Calculated properties

Calculations on Y<sub>3</sub>Ni<sub>2</sub>AuAl<sub>3</sub> in P-62m with r2SCAN yield a DOS within ~0.2 eV of E<sub>F</sub> of 0.694 states/eV per atom. Calculations on LiHf<sub>2</sub>Cl<sub>6</sub> in P-31m with BLYP yield a DOS within ~0.2 eV of E<sub>F</sub> of 0.910 states/eV per atom.